With WC, we obtain for Ca3PbAg4Bi4 [Cm, monoclinic] (remark: doubtful: it includes the strain energy of another functional's geometry) a formation energy from the elements of -0.42 eV/atom. Calculations on TiCo2Se3 [P21/m] with r2SCAN+rVV10 yield a formation energy from the elements of -0.67 eV/atom. Calculations on IrNi3 [P4/mmm, tetragonal] with r2SCAN meta-GGA yield a formation energy from the elements of 0.06 eV/atom. With SevenNet-l3i5 (machine-learned potential), we obtain for Na6H2ClF3 [Cm, monoclinic] a formation energy from the elements of -1.69 eV/atom. With DFT (PBEsol), we obtain for Rb2MgZn2Se4 [C2/m, monoclinic] a formation energy from the elements of -1.01 eV/atom. With DFT-LDA, we obtain for YHf2Rh3 [P4/mmm, tetragonal] (remark: doubtful: it includes the strain energy of another functional's geometry) a formation energy from the elements of -0.84 eV/atom. Calculations on a sheet of Ta2BSe2 [R-3m, rhombohedral] (1L) with r2SCAN meta-GGA (remark: doubtful: it includes the strain energy of another functional's geometry) yield a formation energy from the elements of -0.89 eV/atom. With r2SCAN+rVV10, we obtain for Ni4Au2Sn7 [C2/m, monoclinic] (remark: doubtful: it includes the strain energy of another functional's geometry) a formation energy from the elements of -0.19 eV/atom. With DFT-LDA, we obtain for TcCl3 [R-3m, rhombohedral] (remark: doubtful: it includes the strain energy of another functional's geometry) a formation energy from the elements of -0.95 eV/atom. Calculations on Ga3AlP2Sb2 [R3m, rhombohedral] with DFT (PBEsol) yield a formation energy from the elements of -0.19 eV/atom. With DFT (PBEsol), we obtain for KLi2AcBi2 [P-3m1, trigonal] a formation energy from the elements of -0.70 eV/atom. With r2SCAN meta-GGA, we obtain for BeHg4Te5 [Cm] a formation energy from the elements of -0.22 eV/atom. With DFT (PBEsol), we obtain for Li3AlGa2S6 [Cm] a formation energy from the elements of -1.02 eV/atom. Calculations on In3AlPSb3 [R3m, rhombohedral] with SCAN+rVV10 (remark: doubtful: it includes the strain energy of another functional's geometry) yield a formation energy from the elements of -0.16 eV/atom. Calculations on CoTeS [P3m1, trigonal] with r2SCAN+rVV10 yield a formation energy from the elements of -0.28 eV/atom. Calculations on HfPtZn [P-62m, hexagonal] with rMS-RPBEl (remark: doubtful: it includes the strain energy of another functional's geometry) yield a formation energy from the elements of -0.85 eV/atom. With r2SCAN meta-GGA, we obtain for HfNbC [Cm, monoclinic] a formation energy from the elements of -0.68 eV/atom. Calculations on Hf4Pt2NiPdGe4 [Cm, monoclinic] with DFT (PBEsol) yield a formation energy from the elements of -0.87 eV/atom. Calculations on NbSn2 [I4/mmm, tetragonal] with vdW-DF2 (remark: doubtful: it includes the strain energy of another functional's geometry) yield a formation energy from the elements of 0.34 eV/atom. With r2SCAN meta-GGA, we obtain for HfMoZr6O16 [I222, orthorhombic] a formation energy from the elements of -3.52 eV/atom. With r2SCAN+SOC, we obtain for Pd2AuSn4 [R-3m, rhombohedral] (remark: doubtful: it includes the strain energy of another functional's geometry) a formation energy from the elements of -0.34 eV/atom. With MS-B86bl, we obtain for a sheet of MnCo2Se6 [C2/m, monoclinic] (1L) (remark: doubtful: it includes the strain energy of another functional's geometry) a formation energy from the elements of -0.35 eV/atom. Calculations on Rh3Ga [Pmmn, orthorhombic] with DFT-LDA (remark: doubtful: it includes the strain energy of another functional's geometry) yield a formation energy from the elements of -0.28 eV/atom. With HSE06+D3(BJ), we obtain for a sheet of Bi2O2BrI [P4mm, tetragonal] (1L) (remark: doubtful: it includes the strain energy of another functional's geometry) a formation energy from the elements of -1.13 eV/atom.